Calculated properties

Task: estimate the WC result for Fe3CoAl4 in P4/mmm (pressure: 2 GPa).
Answer: theoretical Eg 0.00 eV

Q: What does DFT (r2SCAN) give for Ru4IrCoSi2 in P-4m2?
A: The calculated density is 11.10 g/cm3, the mean NN distance is 2.490 Å, the unit-cell parameter a is 4.398 Å, the lattice parameter c is 5.502 Å and the d_avg (Ru site to first-shell neighbours) is 2.747 Å.